First-principles data

At the r²SCAN level, RuSc6Te2 (P-62m, #189) (uniaxial [1-100] strain of -2.25%, laterally clamped) shows a strain-induced change in total energy of 2.648 meV per atom and a uniaxial tensile stress (negative in compression) of -2.419 GPa.
According to PBEsol, Sn2BiTeSe3 (C2) has a heat of formation of -0.3 eV per atom.
At the WC level, Ti2CN (C2/m) (+3% uniaxial strain along [100]) shows a density of electronic states g(E) within roughly 0.2 eV on either side of the Fermi level of 0.337 states/eV per atom.
At the MACE-MPA-0 (machine-learned potential) level, WSO6 (Cmmm) shows a frequency of the lowest Γ-point optical mode (negative values denote imaginary frequencies) of -479.9 cm^-1.
According to r²SCAN, La5O12Si2 (C2/m, #12) has a mean atomic volume of 14 A^3/atom.
At the r²SCAN level, AlFeGa (I4mm, #107) (at 6 GPa) shows a mean atomic volume of 12 A^3/atom.
According to HSE06, AuHgSc (P4/mmm, #123) has a density of electronic states g(E) within roughly 0.2 eV on either side of the Fermi level of 0.338 states/eV per atom.
According to r²SCAN, AlCdSSb (R3m, #160) has a heat of formation of -0.6 eV per atom.